{"formula": "gas-phase protolysis Rh(cod)Cp + HBr → Rh(cod)Br + CpH", "case": "cod: 1,5-cyclooctadiene", "xc": "ωB97X-D3(BJ)", "Rh-Br distance (new bond in the first product) [Å]": 2.40, "Rh-Br Mayer bond order (new bond in the first product)": 0.84, "Hirshfeld charge on the Rh in the first product [e]": 0.34, "H-C distance (new bond in the second product) [Å]": 1.11, "H-C Mayer bond order (new bond in the second product)": 0.92}